First-principles data

compound	space group	theory	bulk elastic modulus [GPa]
BaSrPd2Pb6	Amm2	PBEsol	54
Pb2CdSeTe2	P3m1	PET-MAD-S 1.6 (machine-learned potential)	42
Fe8Ni	I4/mmm	PBEsol	186
Y2Cu4AlGa3	Amm2	PET-OMAD-S (machine-learned potential)	95
ScAsO4	Cmcm	r2SCAN	86
Ti2NbSn	Cmcm	PBEsol	139
Ta4TiC5	Immm	MACE-MPA-0 (machine-learned potential)	352
SrCoSeO6	P312	PBEsol	118
Ta2Mo5	I4/mmm	EAM (force field)	242
Ba3Pt4Sn4	I-43m	HSE06	73
CaScSe2	P4/nmm	PET-MAD-S 1.6 (machine-learned potential)	62
Y8Cu5AuZn2	I4/mmm	MACE-MPA-0 (machine-learned potential)	68
K6H4ClF	C2/m	HSE06	16
Zr2TaNbNi4Ge8	I4mm	PET-OMat-S (machine-learned potential)	134
YRh3P	I4mm	PBEsol	188
Ag3AuSb4Te4	Cm	PET-OMat-S (machine-learned potential)	29